1. the gas-phase reaction AuCl(vtms) → AuCl + SiMe3(vinyl), vtms: vinyltrimethylsilane: PBE0-D3(BJ) (remark: this method missed its lab check) bond dissociation enthalpy at 298 K 217.5 kJ/mol, reaction entropy at 298 K and 1 bar 162 J/(mol K)
2. gas-phase reaction AlH3(NH2Me) → AlH3 + MeNH2: PBE0-D3(BJ) (remark: this method missed its lab check) bond dissociation enthalpy at 298 K 131.4 kJ/mol, reaction entropy at 298 K and 1 bar 139 J/(mol K)